Calculated properties

Na2HgSnS4 (space group Pmn21, #31); GGA-PBE; net magnetic moment μ: 0.0 Bohr magnetons per atom
KVBr3 (space group P63/mmc, #194); r2SCAN linear response; Weiss temperature from linear-response exchange parameters: -377 K
cubic sodium selenoantimonate; GGA-PBE; E_form: -0.7 eV per atom
LiTl2YCl6 (space group Fm-3m, #225); HSE; calculated bandgap energy: 5.3 eV